First-principles data

When the N-S pair (interstitial N and S on Ru's site) in Ru (P63/mmc) (96-site supercell, 2.53 Å apart, sharing no host neighbours, N beside 5 Ru) is calculated with r2SCAN, the excess relaxation volume of the pair over the two separated defects combined is -0.3 Å3, the largest displacement among the host lattice atoms is 0.17 Å, the N Bader charge is -1.02 e, the d_min(N-Ru) is 1.97 Å, the S Bader charge is -0.47 e and the d_min(S-Ru) is 2.19 Å.
We ran r2SCAN on the F-F pair (F off-centre on a vacant Mo site) in Mo (Im-3m) (108-site supercell, 2.30 Å apart, on lattice sites 3.15 Å apart, sharing 2 host neighbours, one F beside 4 Mo, one F beside 5 Mo) and found that its excess relaxation volume of the pair over the two separated defects combined is -0.6 Å3, its largest displacement among the host lattice atoms is 0.11 Å, its F Bader charge is -0.78 e, its nearest-neighbor F–Mo distance (smaller of 2 distinct values) is 2.14 Å, its shortest F-Mo interatomic distance, higher of 2 distinct values is 2.23 Å and its off-center displacement of F (lower of 2 different values) is 1.13 Å.